With LDA, we obtain for Co2AlGe2 in P-3m1 an average DOS within approximately ±0.2 eV of the Fermi level of 0.363 states/eV per atom. With rSCAN, we obtain for the neutral V_Y defect (next to 1 C, 1 N and 4 O) in Y4CNO2 in I4/mmm, No. 139 (calculated in a cell of 32 atoms) an average DOS within approximately ±0.4 eV of the Fermi level of 0.109 states/eV per atom. With r²SCAN, we obtain for the (110) surface of CaBi in P4/mmm (13.1 Å film) a surface energy γ of 0.46 J m⁻². With GGA-PBEsol, we obtain for Cr4VTe8 in P-3m1 an average DOS within approximately ±0.4 eV of the Fermi level of 0.589 states/eV per atom, a spin polarization near the Fermi level of 65.99 % and a maximum site-projected spin moment of 2.958 μ_B. With HSE, we obtain for a film, in (11-20) orientation, of yttrium platinum telluride Y2PtTe (film thickness ~12 Å, plane indexed on the ordered lattice) a theoretical band gap of 0.00 eV. With SevenNet-l3i5 (machine-learned potential), we obtain for the (100) surface plane of Zr-Nb-Ga compound ZrNbGa in P4/nmm, No. 129 (thickness t = 5.7 Å) a surface energy γ of 1.74 J m⁻². With GGA-PBEsol, we obtain for the zirconium tantalum nitride ZrTaN3 in Pnma, No. 62 a shear modulus (VRH average) of 135.2 GPa, a Young's modulus (Voigt–Reuss–Hill average) of 349.1 GPa, a Voigt-Reuss-Hill Poisson ratio ν_VRH of 0.291, a longitudinal sound speed in the polycrystalline material of 6.797 km/s, a transverse acoustic velocity vT in polycrystalline form of 3.691 km/s and a ΘD (elastic) of 559.7 K. With r²SCAN, we obtain for the Cu_Ru defect (4-fold site) in Y-Ru-Ga compound Y3Ru3Ga8 in C2/m, No. 12 (substituted fraction x = 1/6) an average DOS within approximately ±0.4 eV of the Fermi level of 0.479 states/eV per atom. Calculations on a film, in (001) orientation, of ruthenium gallium oxide RuGaO4 (t_film ≈ 8 Å, surface ∥ parent {101}_tet) with v2-sregTM yield an average DOS within approximately ±0.2 eV of the Fermi level of 0.278 states/eV per atom, a spin polarization near the Fermi level of -58.22 % and a maximum site-projected spin moment of 1.244 μ_B. With LDA, we obtain for the (11-20) surface plane of strontium aluminum hydride SrAl2H2 in P-3m1, No. 164 (thickness t = 13.5 Å) an average DOS within approximately ±0.2 eV of the Fermi level of 0.298 states/eV per atom. Calculations on the Au_Pt defect in La-Ir-Pt compound LaIr3Pt2 in P6/mmm, No. 191 (substituted fraction x = 1/12) with r²SCAN yield an average DOS within approximately ±0.4 eV of the Fermi level of 0.752 states/eV per atom. Calculations on the (100) surface plane of rhodium indium phosphide Rh2InP in Pmmn, No. 59 (thickness t = 5.3 Å) with LDA (remark: doubtful: it includes the strain energy of another functional's geometry) yield a surface energy γ of 1.80 J m⁻². Calculations on Sr4BiSbO in Cmcm, No. 63 with GGA-PBEsol yield a ΔEf of -1.58 eV per atom. With r²SCAN, we obtain for the Ti-V-Ru-Ni compound Ti3VRu8Ni4 in I4/mmm, No. 139 an average DOS within approximately ±0.4 eV of the Fermi level of 0.880 states/eV per atom and a ΔE_mix vs. P4/mmm VRu2Ni and P4/mmm TiRu2Ni of -2.083 meV atom⁻¹. Calculations on Ge substituting for Al in hcp Al in P63/mmc (1.39% Ge) with HSE (remark: doubtful) yield an average DOS within approximately ±0.4 eV of the Fermi level of 0.428 states/eV per atom. Calculations on the (110) surface of Co2Pt in I4/mmm (7.4 Å film) with r²SCAN yield a workfunction of 4.85 eV. With LDA, we obtain for the O_F defect (next to 4 Rb) in rubidium palladium fluoride Rb3PdF5 in P4/mbm, No. 127 (substituted fraction x = 1/20) a total spin magnetic moment of the cell of 1 μ_B and a maximum site-projected spin moment of 0.955 μ_B. With HSE, we obtain for the Al_Ge defect (6-fold site) in vanadium germanide V10Ge7 in P-31m, No. 162 (7.14% Al-doped) an average DOS within approximately ±0.4 eV of the Fermi level of 0.489 states/eV per atom. Calculations on a sheet of Hf3Zr2S6Te4 in Cm (1 layer) with rVV10 yield a theoretical band gap of 0.00 eV. Calculations on the neutral O_i defect in Pd-Cu compound Pd7Cu3 in C2/m, No. 12 (calculated in a cell of 30 atoms) with SOGGA yield an average DOS within approximately ±0.4 eV of the Fermi level of 1.076 states/eV per atom. With r²SCAN+rVV10, we obtain for Nb2Mo2S3Se5 in P3m1, No. 156 an a-axis lattice constant of 3.337 Å and a lattice parameter c of 25.46 Å. Calculations on the (100) surface plane of Fe-Rh-Co compound FeRhCo2 in I-4m2, No. 119 (thickness t = 5.4 Å) with r²SCAN yield a theoretical band gap of 0.00 eV. Calculations on the (10-10) surface plane of La-Pd-Zn-Al compound La3Pd6Zn2Al in P-3m1, No. 164 (thickness t = 4.9 Å) with HSEsol yield an average DOS within approximately ±0.2 eV of the Fermi level of 0.364 states/eV per atom. With GGA-PBEsol, we obtain for a neutral Zr vacancy in ZrPdSi in Pnma (24-atom cell, from the pure elements) a defect formation energy of 4.43 eV. Calculations on the neutral v_Mo defect (site 2 of 3) in vanadium molybdenum gallium carbide VMo3Ga2C2 in P3m1, No. 156 (calculated in a cell of 32 atoms) with SCAN (remark: doubtful: the average over energy may be far from the value at the Fermi level itself, and can even change the other way) yield an average DOS within approximately ±0.4 eV of the Fermi level of 0.538 states/eV per atom. Calculations on the neutral N_i defect in barium magnesium germanide Ba2Mg6Ge3 in P31m, No. 157 (calculated in a cell of 33 atoms) with r²SCAN yield an average DOS within approximately ±0.4 eV of the Fermi level of 0.338 states/eV per atom. Calculations on the (10-10) surface of Ta2PdAl3 in P63/mmc (13.4 Å film) with MS-PBEl yield a workfunction of 4.07 eV. Calculations on the (10-11) surface of Au3Sb2 in P-3m1 (9.5 Å film) with PBEsol+D3(BJ) yield a workfunction of 4.36 eV. With HSE, we obtain for the (100) surface of Au4GaSnSb2 in I4/mmm (11.2 Å film) (remark: doubtful: it includes the strain energy of another functional's geometry) a surface energy γ of 0.34 J m⁻². With rVV10, we obtain for the S_Se defect (next to 1 Mo and 2 Ti) in TiMo3Se3Te5 in P1, No. 1 (substituted fraction x = 1/6) (remark: doubtful: it relaxed to a cell whose proportions differ from the given one's by over 8%) an average DOS within approximately ±0.4 eV of the Fermi level of 0.500 states/eV per atom. Calculations on the Mg-Y-Ag compound Mg3Y4Ag in P4/mmm, No. 123 with PET-MAD-S 1.6 (machine-learned potential) yield a volume per atom of 26.7 Å3/atom. With SevenNet-l3i5 (machine-learned potential), we obtain for the Y-Ni-Ga-Al compound YNi4GaAl2 in R-3m, No. 166 a ΔEf of -0.55 eV per atom.